SrCu2As2, (100) film, ~11 Å thick, indexed on the ordered crystal's axes, outermost Cu replaced by Pd | DFT-PBEsol | avg. NN distance rNN 2.571 Å | thickness between the outermost atoms 8.925 Å | distance from a substituent to the closest unsubstituted atom of the slab 2.463 Å
SrNi2Si2 in #139, (101) surface plane, 11.2 Å thick film | DFT (r2SCAN) | avg. NN distance rNN 2.391 Å | slab thickness between the outermost nuclei 10.08 Å | shortest interatomic distance 2.174 Å
Rb in I4/mmm, (001) surface, 10.7 Å film | DFT (r2SCAN) | avg. NN distance rNN 4.983 Å | slab thickness between the outermost nuclei 8.416 Å | shortest interatomic distance 4.941 Å
RuNi2Cu2 in #166, (10-11) surface plane, 4.4 Å thick film | DFT (r2SCAN) | avg. NN distance rNN 2.413 Å | slab thickness between the outermost nuclei 3.618 Å | shortest interatomic distance 2.406 Å
La5NS4 in R-3m, (11-20) surface, 4.0 Å film | DFT (r2SCAN) | avg. NN distance rNN 2.633 Å | slab thickness between the outermost nuclei 2.299 Å | shortest interatomic distance 2.247 Å
In3Ga2P2Sb3 in #160, (11-20) surface plane, 8.6 Å thick film | DFT (r2SCAN) | avg. NN distance rNN 2.582 Å | slab thickness between the outermost nuclei 7.721 Å | shortest interatomic distance 2.374 Å
Cu3Sn in I4/mmm, (100) surface, 3.8 Å film | DFT (r2SCAN) | avg. NN distance rNN 2.531 Å | slab thickness between the outermost nuclei 2.589 Å | shortest interatomic distance 2.482 Å
Hf4TiN5 in #87, (110) surface plane, 14.9 Å thick film | DFT (r2SCAN) | avg. NN distance rNN 2.168 Å | slab thickness between the outermost nuclei 13.93 Å | shortest interatomic distance 2.080 Å